First-principles data

Within AM05, the Ni-Co-Pb compound Ni₂CoPb in F4̄3m is found to have a magnetic moment of 0.23 μB per atom.

the Mg-Rh-Co-Ga compound MgRh₄CoGa₂ in P4/mmm was studied in PBEsol, where its magnetic moment equals 0.39 μB per atom.

Within PBEsol, the beryllium manganese telluride BeMn₃Te₄ in P4̄m2 (remark: not the ground state) is found to have a magnetic moment of 1.82 μB per atom.

Within r2SCAN, the manganese titanium vanadium oxide MnTiVO₄ in Cm (remark: not the ground state) is found to have a magnetic moment of 1.03 μB per atom.

USbBi in P4/nmm (+1.2% biaxial strain in the (001) plane) was studied in LDA+SOC, where its magnetic moment equals 0.00 μB per atom.

the Ti-Fe-Ni-Al compound TiFeNiAl in F4̄3m was studied in r2SCAN (remark: doubtful), where its magnetic moment equals 0.25 μB per atom.

Within vdW-DF-cx, Ti2FeIr2CuGa2 in P-4m2 is found to have a magnetic moment of 0.12 μB per atom.

the Mn-Co-In compound MnCoIn in I4mm was studied in HISS, where its magnetic moment equals 1.85 μB per atom.

MnCu4Zn5 in P4/mmm was studied in PBEsol+SOC, where its magnetic moment equals 0.27 μB per atom.

Within HSE06, the Fe-Co-Pd compound Fe₃Co₄Pd₃ in P3m1 is found to have a magnetic moment of 1.82 μB per atom.

Within LDA, the Rh-Co-Ni compound RhCo₂Ni in Pmm2 (+1.5% biaxial strain in the (001) plane) is found to have a magnetic moment of 1.13 μB per atom.

Within rev-vdW-DF2, VSeS in Pm (spins ferromagnetic) is found to have a magnetic moment of 0.11 μB per atom.

the Mn-Fe-Ni compound MnFe₂Ni in P4/mmm (-0.8% biaxial strain in the (001) plane) was studied in OFR2 (remark: doubtful), where its magnetic moment equals 0.72 μB per atom.

the molybdenum manganese arsenide MoMnAs in P4/nmm (-1.5% uniaxial strain along [100]) was studied in r2SCAN, where its magnetic moment equals 0.00 μB per atom.

Within PBEsol, the Mn-Pt-Au compound Mn₅Pt₄Au in P4/mmm (spins alternating (110) planes) is found to have a magnetic moment of 0.00 μB per atom.

the thulium copper germanide TmCuGe in P6₃mc was studied in PBEsol, where its magnetic moment equals 0.53 μB per atom.

Within rev-vdW-DF2, beta-RbCrCl3 in C2/m is found to have a magnetic moment of 0.80 μB per atom.

GdSiO in C2/m was studied in r2SCAN, where its magnetic moment equals 0.00 μB per atom.

PtPdCo3 in Imm2 was studied in PBEsol, where its magnetic moment equals 1.19 μB per atom.

AuEuTeF in P4/nmm was studied in PBEsol, where its magnetic moment equals 1.75 μB per atom.

the Mn-Co-Ni-Pd compound Mn₈Co₁₀NiPd in I4/mmm (at 5 GPa) was studied in r2SCAN, where its magnetic moment equals 1.85 μB per atom.

BaLaFeSnO6 in Pc (on the lattice of SrLaFeSnO6) was studied in CAM-B3LYP, where its magnetic moment equals 0.50 μB per atom.

MnFe5Pt2 in I4/mmm (on the lattice of MnFe5Co2) was studied in optPBE-vdW, where its magnetic moment equals 1.71 μB per atom.

Pb₃SnZn₂Rh₈Fe₂ in I4/mmm (+0.8% uniaxial strain along [001]) was studied in PBEsol, where its magnetic moment equals 0.49 μB per atom.